First-principles data

Formula & Symmetry & Functional & Remark & Bulk modulus [GPa] \\
\hline
ordered Mg0.25Zn0.75Se & P-43m & DFT-PBEsol & - & 61 \\
ordered ZrSiTe0.5Se0.5 & P4mm & PET-MAD-S 1.6 (machine-learned potential) & - & 48 \\
ZnSbTe & Pmn21 & DFT-PBEsol & - & 52 \\
CaYIr2 & P4/mmm & DFT-PBEsol & - & 111 \\
Nb2TaMo & C2/m & DFT-PBEsol & - & 211 \\
Ca4ZnCuO6 & C2/m & SevenNet-l3i5 (machine-learned potential) & - & 103 \\
Ti4Si3C & Pm-3m & hybrid DFT (HSE06) & - & 144 \\
Ti2N2O & Cmc21 & hybrid DFT (HSE06) & - & 112 \\
SiPtO4 & Cmmm & MACE-MPA-0 (machine-learned potential) & doubtful: the cell is unstable against strain in DFT & 249 \\
YNi4Cu & F-43m & hybrid DFT (HSE06) & - & 146 \\
Pt2Pd2Co3Ni & C2/m & DFT-PBEsol & - & 232 \\
La2OSe2 & Ibam & DFT-PBEsol & - & 76 \\